monoclinic YAl3N4 [Cm], point defect Li(Y), an ordered alloy / r²SCAN / m_loc(Li), q = -1, PAW-sphere projection 0.00 μ_B